[DFT (r2SCAN)] R-niobium(V) oxide (C2/m), +1.8% shear, axes [010] and [001] (remark: without LO-TO splitting): top zone-centre optical mode = 826 1/cm; vs lab value: unstrained Nb2O5 (N, C2/m): highest zone-centre phonon = 995 cm⁻¹ (298 K)
[HSE06+D3(BJ)] Cl6MgZn2 (C2/m) (remark: without LO-TO splitting): top zone-centre optical mode = 341 1/cm